[harmonic transition-state theory on RPBE//rev-vdW-DF2] the reaction cyclo[C(CH2CH)CHCHCHCH]* + O* → cyclo[C(CH2C)CHCHCHCH]* + OH* on Ir(100) (remark: a lower minimum lies just before the saddle): log10 of the site-normalized forward rate constant in s⁻¹ at unit coverages, 200 °C = 8.2, log10 of the site-normalized forward rate constant in s⁻¹ at unit coverages, 300 °C = 9.0, log10 of the site-normalized forward rate constant in s⁻¹ at unit coverages, 400 °C = 9.6
[RPBE//rev-vdW-DF2] SiHI₂ on PF₃-covered, Si-terminated CoSi₂(111) (PF₃ coverage 1.8 nm⁻²), supercell area of 1.12 nm² (remark: the same calculation in rev-vdW-DF2 missed its lab check on clean surfaces; an adsorbed state may be short-lived): ΔΔE_ads vs. clean surface (positive = weaker binding) = 0.11 eV
[r2SCAN + transition-state theory with a kT/h prefactor] Si₂Ge≡Si• defect at a HfO₂/SiO₂ dielectric on Si₀.₇₅Ge₀.₂₅(001) pseudomorphic to Si, 0.4 Å into the Si0.75Ge0.25 from interface 1, the upper (001) face of Si0.75Ge0.25 against SiO2, total charge 0, reaction: Si-H + H2O → Si-OH + H2 (remark: one path at one site in one model; more than one step, with one saddle converged; not checked against measurements): log10 of the ZPE-corrected forward rate constant in s⁻¹ at 125 °C = -22.6, log10 of the ZPE-corrected forward rate constant in s⁻¹ at 400 °C = -7.9
[RPBE on r2SCAN+rVV10 geometries] shorted metal-ferroelectric-metal structure of Pca2_1 ZrO₂(111) with Ru(0001) as top and bottom electrodes, 6 cation planes thick, hcp Ru strained to fit the film, abrupt single-domain model, polarization counted from cubic fluorite, with 1/2 H added for each outermost cation at its top interface, at the top electrode (remark: the same calculation in r2SCAN+rVV10 missed its lab check; includes any change in the interface's bonding): electron barrier change ΔΦn upon polarization switching (away from the electrode minus toward it) = -0.01 eV
[r²SCAN] zircon (ZrSiO₄), interstitial He atom, lowest-energy state along the hop path (remark: not checked against measurements): minimum principal component of the elastic dipole tensor for q = 0 (positive = expansive) = 0.4 eV, intermediate principal elastic dipole component, charge 0 (sign convention: positive = expansive) = 2.2 eV, maximum eigenvalue of the elastic dipole tensor Pij for q = 0 (positive = expansive) = 6.4 eV
[rev-vdW-DF2//r2SCAN+rVV10] (110) face of GaSb with no preadsorbed species, etch step *SbH2 + *SbH → *Sb + SbH3(g) (SbH3 forming from SbH2 and a neighbouring SbH; once the site has reacted with 3 HCl), cell area 1.58 nm² (remark: not checked against measurements; other bonds change too; the initial surface may have a lower form; the path doesn't form the gaseous product): backward activation energy Ea,b (adsorbed products as reference) = 0.31 eV
[HSE06] Al₇BN₈ [#8], substitutional Re impurity at the B site, chemically ordered alloy: distance between Re and its nearest neighbor N in the -2 charge state = 2.21 angstrom, Δr(Re) from the lattice site, q = -2 = 0.51 angstrom
[rev-vdW-DF2//r2SCAN+rVV10] GaMe3 adsorbed on bare monoclinic WO3(001), not dissociated, surface concentration 0.92E14 cm-2 (remark: not checked against measurements; at best metastable, as a reacted form is lower in r2SCAN+rVV10): ΔE_ads (negative means binding) = -0.68 eV
[PBE0-D3(BJ)//ωB97X-D3(BJ)] gas-phase ligand exchange MoHCp(CO)3 + Zn(C2H5)2 → Mo(C2H5)Cp(CO)3 + ZnH(C2H5) (remark: not checked against measurements): ΔH of reaction at 298 K = 57.7 kJ mol⁻¹
[PBE0-D3(BJ)/SMD//B3LYP-D4] aqueous-phase reaction of F⁻ with Si(SiH₃)(OH)₂-SiH₃ (Si cluster model) that breaks the Si-Si bond, extra explicit waters: 4, etchant: 1 M, mechanism: associative (remark: this method missed its lab check; the change with temperature is unreliable): log10 of the per-bond transition state theory rate in s⁻¹ at 80 °C in 1 M etchant = 4.7
[r2SCAN on r2SCAN+rVV10 geometries] bare m-HfO₂(001) surface, surface Hf atom (bonded to 6 O, and to Cl of the adsorbate; 1.1 Å below the adsorbate-free surface's top heavy atom) beside intact adsorbed ZrCl4, areal coverage of 0.95 per square nanometer (remark: the surface is metastable, as it has a lower form; partly dissociated, with a bond stretched by over 18%; a bond of the surface opens): initial-state Bader charge of Hf (no core hole) = 2.63 e, Bader charge on Hf in the core-hole state, including the charge of the hole = 2.76 e
[RPBE on rescaled rev-vdW-DF2 geometries] H-doped W(100) (one substitutional dopant, site 3.1 Å below the surface), H off-centre in the vacancy, vacancy formation energy included (remark: the same calculation in rev-vdW-DF2 missed its lab check on pure metals): E_subst(H_W) relative to ½ H₂(g) and W(s) = 2.91 eV, E_segr from a like site at 4.6 Å depth to this site (negative if exothermic) = -0.48 eV
[one-shot HSE06 on r2SCAN+rVV10 orbitals and geometries] free-standing (1̄11) slab of monoclinic (P21/c) HfO₂ with 6 cation layers, H₂O-covered faces (2 per face), doped with 2 Y on Hf sites and 1 O vacancy per 44 Å² cell, dopants at the film center (remark: not checked against measurements; sensitive to the arrangement of H; the k-mesh can miss a band edge): ionization energy (IE) on the side with the higher vacuum energy = 7.32 eV, ionization potential (IP) at the face with the lower vacuum level = 6.82 eV, EEA on the high-vacuum-level side of the film = 2.18 eV, electron affinity relative to the lower of the film's two vacuum levels = 1.68 eV, calculated band gap (counting any surface states) = 5.13 eV
[r2SCAN ΔSCF on r2SCAN+rVV10 geometries] hydroxylated α-Al₂O₃(0001) slab carrying 15.3 bridging OH groups per square nanometer of surface, C atom (in a molecule with no bond to the surface; bonded to H, 2 C and Ru; one of 4 alike) of intact adsorbed tricarbonyl(1,3-cyclohexadiene)ruthenium, areal coverage of 0.73 per square nanometer (remark: its lab check passed, but had no case like this): binding energy Eb of the carbon 1s level with respect to the vacuum level of the surface without adsorbates (calibrated to one measured line) = 289.25 eV
[HSE06] zinc-blende SiGe [F-43m], Co on Si's site, an ordered alloy, charge -2, spin 3/2, about Td symmetry, nucleus: Ge with 1 Co at 2.36 Å and 3 Si at 2.39 Å, 2.36 Å from the atom with the most spin, mean of 4 alike (remark: the isotropic part lacks core polarization): smallest-magnitude principal value of the ⁷³Ge hyperfine tensor = -5.60 MHz, ⁷³Ge A-tensor principal component (second largest in magnitude) = -5.60 MHz, ⁷³Ge A-tensor eigenvalue of largest magnitude = -5.97 MHz
[harmonic transition-state theory on r2SCAN+rVV10//rev-vdW-DF2] the reaction RhCp(CO)2* → Rh(cyclo[CCHCHCHCH])(CO)2* + H* on Al/Rh-terminated RhAl(110) (remark: the same calculation in rev-vdW-DF2 missed its lab check on barriers; an adsorbate's ring lies on the surface, and has nearly left its metal): log₁₀(k_−1/s⁻¹), reverse step, per site with θ = 1 for each reacting adsorbate, T = 300 °C = 4.3
[r2SCAN+rVV10] single Ca atom on free-standing monolayer 1H-MoTe₂ with one Te of the top layer substituted by O, adsorption minimum, atom coming from beneath the sheet: electrons lost by Ca according to Bader charge analysis = 1.44 e, shortest Ca–Te interatomic distance = 2.91 angstrom
[RPBE at r2SCAN's lattice] HfZrO₄ [#7], substitutional Ga impurity at the Hf site adjacent to a substitutional N impurity at the O site, polar orthorhombic phase, Hf and Zr in alternate (001) planes, charge +3, at a 3-fold site of O, C1 symmetry, local vibrational mode: the 2nd highest of 2 found about its light atoms, an asymmetric O-N-O stretch (remark: its lab check passed, but had no case like this; further local modes may be missing): harm. freq. = 948 cm^-1
[PBEsol ΔSCF on r2SCAN+rVV10 geometries] O-precovered Ru(0001) (0.25 ML, hcp sites, 2×2), Cl atom (bonded to Si, and to Ru of the surface) of intact adsorbed SiMeCl3, areal coverage of 0.99 per square nanometer (remark: not checked against measurements; at best metastable, as a reacted form is lower): core-level Cl 2p3/2 binding-energy shift (relative to Cl bonded to Si in gaseous SiMeCl3, after adding the adsorbate-free surface's work function) = -1.04 eV
[r2SCAN on HSE06 geometries] rutile TiO2 [P42/mnm], Zn on Ti's site, charge -1, spin 1/2, about Cs symmetry, nucleus: Ti with 6 O at 1.83 to 2.09 Å, 2.09 Å from the atom with the most spin (remark: this charge is never the stable one; in a test radical the isotropic part was over 25% off the all-electron value): A_iso(⁴⁷Ti) = 4.63 MHz, dipolar hyperfine constant T for ⁴⁷Ti (A∥ = a_iso + 2T) = -0.23 MHz
[HISS] diamond-cubic Ge [Fd-3m], N on Ge's site next to Sn on Ge's site, net spin 1 μB at charge 0 and 0 μB at charge -1 (remark: one vibration describes it poorly; such values missed their lab check): Huang-Rhys parameter for charge state 0, from the relaxed geometry of charge state -1 = 15, ħω_eff, charge state q = 0, along the 0/-1 configuration coordinate = 22 meV, Huang-Rhys parameter for charge state -1, from the relaxed geometry of charge state 0 = 24, ħω_eff, charge state q = -1, along the 0/-1 configuration coordinate = 17 meV
[optB88-vdW//rev-vdW-DF2] Al(CH₃)F(ads) → AlF(ads) + CH₃(ads) on Al-terminated ZrAl3-type ZrAl₃(110) (remark: the same calculation in rev-vdW-DF2 missed its lab check; the top lies below the separated reactants or products): forward barrier Ea,fwd, referenced to the adsorbed reactant = 0.54 eV
[PBEsol on r2SCAN+rVV10 geometries] polar Pca2_1 Hf₀.₅Zr₀.₅O₂(001) slab between the Ta faces of two TaN(111) electrodes shorted together, 8 cation planes thick, ordered alloy, rock-salt TaN strained to fit the film, abrupt single-domain model, polarization counted from cubic fluorite, with 1/2 O added for each outermost cation at its top interface (remark: not checked against measurements; an electrode reconstructed): ferroelectric modulation of the two-interface mean electron barrier (P↑ minus P↓) = -0.15 eV, ΔE (Pup state minus P_down state) = 0.36 J m-2
[r2SCAN+rVV10 on rev-vdW-DF2 geometries] bare Ta(110), ordered monolayer of the carboxylic acid C7HF5O2 (R-COOH → RCOO* + ½ H2, R = pentafluorophenyl) (remark: this kind of calculation missed its lab check; at one density or more, a carboxylate has bent over, and binds through its carbon too): energetically most favorable coverage on a per-molecule basis (out of 3.26, 3.72 and 4.35) = 3.26 molecules/nm²
[r2SCAN+rVV10] clean (101̄0) face of GaN, reaction NH3(g) → NH2* + H* (dissociative adsorption; NH2 goes to the Ga atom and H to the N atom) at two top atoms that face each other across a trough (bare Ga and bare N), 1.32 nm² supercell: q_Bader of the reacting Ga atom at the TS = 1.68 e, q_Bader of the reacting H atom at the TS = 0.51 e
[LAK ΔSCF on r2SCAN geometries] amorphous indium-zinc oxide (1:1 In:Zn), O atom (neighbours Zn at 1.91 Å (which has 4 O), Zn at 1.91 Å (4 O), In at 2.11 Å (5 O); 3.05 Å from the defect) at interstitial H (charge -1; as H on metal; nearest metals Zn at 1.6 Å, Zn at 1.7 Å, In at 3.3 Å, Zn at 3.5 Å and In at 3.6 Å) (remark: not checked against measurements; a learned potential made the glass; usually not the lowest form at this charge; without the cell's charged background, about 0.2 eV higher per unit of positive charge): O 1s core-level shift (CLS) from the mean O binding energy in the pristine film = -0.29 eV
[r2SCAN ΔSCF] amorphous InGaZnO_x (In/Ga/Zn molar ratio 1/3/6), In atom (with a share of the trapped electrons; neighbours O at 2.07, 2.18, 2.27 and 2.44 Å; nearest metal Ga at 2.59 Å; 2.16 Å from the defect) at an O vacancy holding one H (charge -1; as H on metal; the missing O was bonded to 1 In, 1 Ga and 2 Zn; nearest metals Zn at 1.9 Å, Zn at 2.0 Å, Ga at 2.0 Å, In at 2.2 Å and Zn at 2.8 Å) (remark: not checked against measurements; a learned potential made the glass; it may ionize in a larger cell; metals trap two of the electrons, and in HSE06 such forms are almost never as stable as charge +1; without the cell's charged background, about 0.2 eV higher per unit of positive charge): In 3d core-level shift (CLS) from the mean In binding energy in the pristine film = -0.65 eV
[r2SCAN+rVV10//rev-vdW-DF2] an adlayer of cod on Rh(100), 1.82 nm² cell, cod: 1,5-cyclooctadiene (remark: not checked against measurements): mean energy of adsorption per adsorbed species at 0.6 nm⁻² (more negative = stronger binding, zero = unbound) = -2.84 eV, mean energy of adsorption per adsorbed species at 1.1 nm⁻² (more negative = stronger binding, zero = unbound) = -2.80 eV, mean energy of adsorption per adsorbed species at 1.7 nm⁻² (more negative = stronger binding, zero = unbound) = -2.67 eV, mean energy of adsorption per adsorbed species at 2.2 nm⁻² (more negative = stronger binding, zero = unbound) = -2.57 eV, mean energy of adsorption per adsorbed species at 2.8 nm⁻² (more negative = stronger binding, zero = unbound) = -2.22 eV, mean energy of adsorption per adsorbed species at 3.9 nm⁻² (more negative = stronger binding, zero = unbound) = -1.65 eV
[r2SCAN molecular dynamics] clean Mo(100) + 10.1 S/nm², recoil ejection of S from the surface, one trajectory with 5.7 eV imparted along the outward normal to the topmost atom, S, held to the surface by 4 S-Mo bonds, 0.79 nm² surface cell at 0 K: surface-normal KE of S (t = 9.22 fs) = 4.71 eV, surface-normal KE of S (t = 20.33 fs) = 2.93 eV, surface-normal KE of S (t = 35.26 fs) = 1.38 eV, surface-normal KE of S (t = 52.57 fs) = 0.84 eV, surface-normal KE of S (t = 77.73 fs) = 0.51 eV, surface-normal KE of S (t = 111.7 fs) = 0.35 eV
[HSE06 ΔSCF on r2SCAN+rVV10 geometries] amorphous Ta₂O₅ surface at a coverage of 4.7 OH per nm², Ta atom (in C6H19N3OTa; bonded to 3 N and O, and to 2 O of the surface) of the adsorbed product of the step O-Ta(NMe2)4* + H2O → O-Ta(NMe2)3(OH)* + HNMe2 (earlier: Ta(NMe2)5 binds at O-H and loses NMe2 as HNMe2), areal coverage of 0.79 per square nanometer (remark: its lab check passed, but had no case like this; one small patch, and a learned potential made the glass; the surface is metastable, as it has a lower form; its calibration, in a metal, may not carry over; the product may have lower forms; less sure for a transition metal in a compound): binding energy Eb of the tantalum 4f7/2 level with respect to the vacuum level of the surface without adsorbates (calibrated to one measured line) = 29.82 eV
[r2SCAN+rVV10] one H2 molecule on free-standing pristine hexagonal bilayer SiO2, in its well within the opening: average in-plane outward relaxation of the nearest O atoms away from the guest = 0.01 angstrom, average in-plane outward relaxation of the nearest Si atoms away from the guest = 0.00 angstrom
[PBEsol + non-self-consistent spin-orbit coupling on rescaled r2SCAN geometries] MoP [P-6m2], free-standing 1.13 nm thick (11-20) film, 7 atomic layers, with 5.6 N atoms/nm² adsorbed in an ordered layer on the top face (remark: functionals differ widely on its moments): electronic density of states D(EF) per atom of the conducting material = 0.705 states/(eV atom)